DFT results

According to DFT-r2SCAN, a B dopant on a C site (next to 1 C) in YC2 (C2/m, monoclinic) (substitution level 1/16) has a density of electronic states g(E) within roughly 0.4 eV on either side of the Fermi level of 0.194 states/eV per atom.

At the DFT (LDA) level, Zn6InGa8 (R-3, rhombohedral) (remark: doubtful) shows a density of electronic states g(E) within roughly 0.4 eV on either side of the Fermi level of 0.354 states/eV per atom.

At the TM level, Sn substituting for Ta in TaNb2MoC2 (P3m1) (1 in 4) shows a density of electronic states g(E) within roughly 0.4 eV on either side of the Fermi level of 0.374 states/eV per atom.

At the DFT-r2SCAN level, a Na dopant on a Zr site in ZrB2 (P-3m1, trigonal) (substitution level 1/18) shows a density of electronic states g(E) within roughly 0.4 eV on either side of the Fermi level of 0.108 states/eV per atom.

At the DFT-PBEsol level, a neutral Sn vacancy in Sc3RhIn3Sn2 (P31m, trigonal) (simulation box of 27 atoms) shows a density of electronic states g(E) within roughly 0.4 eV on either side of the Fermi level of 0.504 states/eV per atom.

According to DFT-r2SCAN, Sc6As2P3S (P-1) has a density of electronic states g(E) within roughly 0.4 eV on either side of the Fermi level of 0.197 states/eV per atom.

According to HSEsol, Ta substituting for Pt in Pt2B (P63/mmc) (1 in 16) has a density of electronic states g(E) within roughly 0.4 eV on either side of the Fermi level of 0.359 states/eV per atom.

According to BEEF-vdW, Pt substituting for Ti in Ti2InN (P63/mmc) (1 in 16) has a density of electronic states g(E) within roughly 0.4 eV on either side of the Fermi level of 0.504 states/eV per atom.